Within DFT-HSE06, a Si-on-Hf substitution adjacent to an Al-on-Hf substitution in ferroelectric orthorhombic HfO<sub>2</sub> (charge 0, spin 1/2, about C1 symmetry, nucleus: O with 1 Al at 1.95 Å and 2 Hf at 2.25 to 2.41 Å, with the most spin) (remark: a lower, rearranged state exists; the electron may be partly the host's own) is found to have a smallest-magnitude principal value of the ¹⁷O hyperfine tensor of 67.3 MHz, an intermediate-magnitude principal value of the ¹⁷O hyperfine tensor of 67.6 MHz, a ¹⁷O A-tensor eigenvalue of largest magnitude of -288 MHz and a core correction A<sub>1c</sub> to the ¹⁷O Fermi-contact hyperfine coupling of 102 MHz.